transition-state theory on ωB97M-V//r2SCAN+rVV10 run on amorphous HfO2 with 6.7 OH per 100 Å² of surface, reaction O-H* + MoCp2H2 → O-MoH(C5H5)2* + H2 (MoCp2H2 = bis(cyclopentadienyl)dihydridomolybdenum), surface cell area 1.19 nm², p = 10 Pa (remark: r2SCAN+rVV10 missed its lab check on sticking probabilities; one patch of a glass that a learned potential made; with estimated vibrations) finished: log10 of the net rate per site in s⁻¹, ignoring competing reactions (150 °C) = -14.3, log10 of the net rate per site in s⁻¹, ignoring competing reactions (250 °C) = -9.1, log10 of the net rate per site in s⁻¹, ignoring competing reactions (350 °C) = -7.2, log10 of the net rate per site in s⁻¹, ignoring competing reactions (450 °C) = -6.1
RPBE//r2SCAN+rVV10 run on TiN(111), with a full layer of O in the places of the next N, and H on one O in three, carrying the product of O-H* + Ru(EtCp)(NC4H4) → O-Ru(EtCp)* + pyrrole, H2 adsorbed, cell footprint 0.93 nm² (remark: not checked against measurements; the precursor's own reaction is doubtful) finished: molecular adsorption energy (negative if bound) = 0.02 eV